crystal; system; theory; remark; mean adsorption energy per H atom (H taken from gaseous ½ H2, negative if exothermic) [eV]
layer of atomic H on the Si-terminated CoSi2(111) surface; 10.1 H atoms/nm²; rev-vdW-DF2; "this method missed its lab check on pure metals; the thin clean slab is slightly more stable with its upper planes slid"; -0.26
layer of atomic H on the Al/Rh-terminated RhAl(110) surface; 10.6 H atoms/nm²; rev-vdW-DF2; this method missed its lab check on pure metals; -0.31
layer of atomic H on the Rh(111) surface; 10.6 H atoms/nm²; RPBE on rescaled rev-vdW-DF2 geometries; the same calculation in rev-vdW-DF2 missed its lab check on pure metals; -0.36
a layer of atomic H on the Si-terminated IrSi(011) surface; axes b < a < c, 10.2 H atoms/nm²; RPBE on rescaled rev-vdW-DF2 geometries; the same calculation in rev-vdW-DF2 missed its lab check on pure metals; -0.40
layer of atomic H on the Ru/Si-terminated CsCl-type RuSi(110) surface; 9.6 H atoms/nm²; BEEF-vdW on rescaled rev-vdW-DF2 geometries; the same calculation in rev-vdW-DF2 missed its lab check on pure metals; 0.00
layer of atomic H on the stepped Ir(211) surface; 9.6 H atoms/nm²; r2SCAN+rVV10 on rescaled rev-vdW-DF2 geometries; the same calculation in rev-vdW-DF2 missed its lab check on pure metals; -0.78
layer of atomic H on the Al/Sc-terminated Al3Sc(111) surface; 10.3 H atoms/nm²; RPBE on rescaled rev-vdW-DF2 geometries; the same calculation in rev-vdW-DF2 missed its lab check on pure metals; -0.12
layer of atomic H on the Cu(111) surface; 9.9 H atoms/nm²; RPBE on rescaled rev-vdW-DF2 geometries; the same calculation in rev-vdW-DF2 missed its lab check on pure metals; -0.06